Calculated properties

According to DFT-PBEsol, Cl on O's site in alpha-Al2O3 [R-3c] (charge +1) has an on-site force constant of Cl along the softest direction of 8.9 eV/Å², an intermediate principal value of the onsite force-constant tensor Φ_ii of the chlorine atom of 20.4 eV/Å² and a maximum principal value of the onsite force-constant tensor Φ_ii of the chlorine atom of 28.4 eV/Å².

According to DFT-r2SCAN, a Cl dopant on a P site (Cl_P) in zinc-blende InP (net charge +2 e) has an onsite force constant Φ_ii of the chlorine atom along any direction of 1.9 eV/Å².

According to DFT-PBEsol, a Cl dopant on an As site (Cl_As) in zinc-blende AlAs (net charge +2 e) (remark: rough, as an atom is too loosely held to be harmonic) has an on-site force constant of Cl along the softest direction of 1.4 eV/Å², an intermediate principal value of the onsite force-constant tensor Φ_ii of the chlorine atom of 1.6 eV/Å² and a maximum principal value of the onsite force-constant tensor Φ_ii of the chlorine atom of 2.1 eV/Å².

At the DFT-PBEsol level, Cl on N's site in wurtzite GaN [P63mc] (charge +2) shows an on-site force constant of Cl along the softest direction of 8.9 eV/Å², an intermediate principal value of the onsite force-constant tensor Φ_ii of the chlorine atom of 8.9 eV/Å² and a maximum principal value of the onsite force-constant tensor Φ_ii of the chlorine atom of 9.0 eV/Å².

According to DFT-PBEsol, a substitutional Cl atom (Cl_C) in C [#227] (q = -1, 2 unpaired spins) (remark: from a small supercell, whose images affect the defect strongly; the force constants are rough) has an on-site force constant of Cl along the softest direction of 17.3 eV/Å², an intermediate principal value of the onsite force-constant tensor Φ_ii of the chlorine atom of 23.6 eV/Å² and a maximum principal value of the onsite force-constant tensor Φ_ii of the chlorine atom of 26.4 eV/Å².

According to DFT-HSE06, interstitial Cl in 3C-SiC [F-43m] (charge +1) (remark: from a small supercell, whose images affect the defect strongly) has an on-site force constant of Cl along the softest direction of 6.2 eV/Å², an intermediate principal value of the onsite force-constant tensor Φ_ii of the chlorine atom of 22.3 eV/Å² and a maximum principal value of the onsite force-constant tensor Φ_ii of the chlorine atom of 58.6 eV/Å².

At the DFT-r2SCAN level, a Cl dopant on an O site (Cl_O) in bixbyite In2O3 (net charge +1 e) shows an on-site force constant of Cl along the softest direction of 5.9 eV/Å², an intermediate principal value of the onsite force-constant tensor Φ_ii of the chlorine atom of 6.7 eV/Å² and a maximum principal value of the onsite force-constant tensor Φ_ii of the chlorine atom of 17.6 eV/Å².

At the DFT-PBEsol level, an interstitial Cl atom (Cl_i) in diamond cubic Si (net charge +1 e) (remark: from a small supercell, whose images affect the defect strongly; rough, as an atom is too loosely held to be harmonic) shows an on-site force constant of Cl along the softest direction of 1.0 eV/Å², an intermediate principal value of the onsite force-constant tensor Φ_ii of the chlorine atom of 6.4 eV/Å² and a maximum principal value of the onsite force-constant tensor Φ_ii of the chlorine atom of 18.7 eV/Å².